r2SCAN run on Al (space group Fm3̄m, cubic), tensile loading in the [100] direction, uniaxial stress state (remark: not checked against measurements; in r2SCAN an instability sets in before the peak) finished: critical engineering strain εc at peak tensile stress = 30 %
RPBE run on Cu (space group Fm-3m), in tension along [210], other stresses relaxed (remark: not checked against measurements) finished: critical engineering strain εc at peak tensile stress = 7.5 %
r2SCAN run on Rh (space group Fm3̄m, cubic), tensile loading in the [110] direction, uniaxial stress state (remark: not checked against measurements) finished: critical engineering strain εc at peak tensile stress = 10 %
r2SCAN run on Co1 Si2 (space group Fm3̄m, cubic), C1 (fluorite) structure, fully relaxed tensile deformation in the [111] direction (remark: not checked against measurements; the structure may change to another form before the highest stress; a finer k-mesh gives an earlier, lower first peak; in r2SCAN an instability sets in before the peak) finished: critical engineering strain εc at peak tensile stress = 32.5 %
PBEsol run on N4 Si3 (space group P6₃/m, hexagonal), β-Si₃N₄ structure, uniaxial tensile stress along [101̄1] (remark: not checked against measurements; the crystal gives way abruptly) finished: critical engineering strain εc at peak tensile stress = 25 %
RPBE run on C (space group Fd3̄m, cubic), tensile loading in the [211] direction, uniaxial stress state (remark: not checked against measurements) finished: critical engineering strain εc at peak tensile stress = 13.8 %
RPBE run on InP (space group F-43m), in tension along [210], other stresses relaxed (remark: not checked against measurements) finished: critical engineering strain εc at peak tensile stress = 27.5 %